Y2BNBr2 (space group Cm), sheet, 1 layer
functional: PBE+D3(BJ)
electronic density of states near the Fermi level (within about 0.2 eV): 0.342 states/eV per atom

VTaC$_{2}$ (space group No. 166)
functional: DFT-PBE
electronic density of states near the Fermi level (within about 0.2 eV): 0.391 states/eV per atom
mean Fermi speed: 5.071 10⁵ m/s

γ′-Cu$_{3}$Al(001) surface, 4.6 Å film
functional: DFT-r2SCAN
remark: doubtful
electronic density of states near the Fermi level (within about 0.2 eV): 0.352 states/eV per atom

LaAu$_{2}$(10$\bar{1}$1) surface (space group No. 191), 10.8 Å film
functional: DFT-r2SCAN
electronic density of states near the Fermi level (within about 0.2 eV): 0.739 states/eV per atom

LiRhAl2 (space group Fm-3m), (110) surface, 12.7 Å film
functional: DFT-r2SCAN
electronic density of states near the Fermi level (within about 0.2 eV): 0.369 states/eV per atom

V$_{2}$N$_{3}$ (space group No. 164)
functional: DFT-r2SCAN
electronic density of states near the Fermi level (within about 0.2 eV): 0.463 states/eV per atom

TiVO$_{4}$(100) surface (space group No. 119), 5.6 Å film
functional: DFT-PBEsol
electronic density of states near the Fermi level (within about 0.2 eV): 0.327 states/eV per atom
spin polarization around the Fermi energy: 81.74 %
largest local magnetic moment (spin contribution): 0.795 Bohr magnetons

BaCuP (space group No. 194)
functional: DFT (LDA)
electronic density of states near the Fermi level (within about 0.2 eV): 0.211 states/eV per atom

NbS$_{2}$ (space group No. 194), freestanding sheet, 3 layers
functional: DFT (LDA)
electronic density of states near the Fermi level (within about 0.2 eV): 0.820 states/eV per atom

ordered NiGe$_{0.5}$Si$_{0.5}$(010) surface (space group No. 26), 11.2 Å film
functional: DFT-PBE
electronic density of states near the Fermi level (within about 0.2 eV): 0.498 states/eV per atom

orthorhombic Ag$_{3}$Sn
functional: DFT-PBE
electronic density of states near the Fermi level (within about 0.2 eV): 0.277 states/eV per atom

HfTi$_{2}$N$_{2}$O(110) surface (space group No. 107), 4.3 Å film
functional: DFT-PBEsol
electronic density of states near the Fermi level (within about 0.2 eV): 0.508 states/eV per atom

ordered RuGe$_{0.5}$Si$_{0.5}$, (100)-cut slab, about 10 Å thick, with Sn for the outermost Ge
functional: DFT-PBE
electronic density of states near the Fermi level (within about 0.2 eV): 0.784 states/eV per atom

hexagonal ReB$_{2}$(10$\bar{1}$0) surface, 7.6 Å film
functional: r2SCAN+D3(BJ)-ATM
electronic density of states near the Fermi level (within about 0.2 eV): 0.286 states/eV per atom

Ge$_{3}$C(11$\bar{2}$0) surface (space group No. 160), 5.4 Å film
functional: DFT-r2SCAN
electronic density of states near the Fermi level (within about 0.2 eV): 0.420 states/eV per atom

MoC(10$\bar{1}$0) surface (space group No. 194), 10.0 Å film
functional: DFT-PBEsol
electronic density of states near the Fermi level (within about 0.2 eV): 0.395 states/eV per atom